Computed values

When Ti(NEtMe)4 adsorbed on bare C54-TiSi2(001) (molecularly adsorbed at 0.64 per nm²) is calculated with r2SCAN+rVV10 (remark: partly dissociated, with a bond stretched by over 18%; the thin slab distorts; the surface is metastable, as it has a lower form; at best metastable, as a reacted form is lower in r2SCAN+rVV10; a bond of the surface opens), the largest change in d(C–N) from the free to the adsorbed molecule is 0.025 Å.
When Ta(NMe2)5 adsorbed on bare W(110) (molecularly adsorbed at 0.88 per nm²) is calculated with r2SCAN+rVV10 (remark: partly dissociated, with a bond stretched by over 18%; at best metastable, as a reacted form is lower in r2SCAN+rVV10), the largest change in d(C–N) from the free to the adsorbed molecule is -0.026 Å.